First-principles data

1. aqueous-phase scission of the molybdenum–oxygen bond in MoO2(OH)-OMoO2OH (a molecular model for MoO3) by the F⁻ ion, with 1 additional explicit H₂O, etchant 1 mol/L, path beginning with the incoming ligand binding to the metal: ωB97M-V/SMD//B3LYP-D4 (remark: this method missed its lab check; the change with temperature is unreliable; the metal has fewer neighbors than in many solids, so may react far more easily than its film; the metal may hold too few waters; with so few waters the barrier may be far off; ωB97M-V's barriers on metals are below measured ones; forms with a further bridge, which can be much lower, were left out) Gibbs free energy barrier at 80 °C (largest rise from the reactants or any preceding minimum) 40.8 kJ mol⁻¹, log₁₀(k_TST/s⁻¹) per bond (80 °C, [etchant] = 1 M) 6.8